{"compound": "HgCdSTe", "space_group": "P-4m2, no. 115", "method": "DFT (r2SCAN)", "calculated gap between the highest occupied and lowest unoccupied levels [eV]": 0.150}
{"compound": "Hg3SeTe2", "space_group": "P3m1, no. 156", "system": "bismuth dopant on a selenium site (Bi_Se), 1 in 4", "method": "PET-OMat-S (machine-learned potential)", "substitution energy E_sub [eV]": 0.98}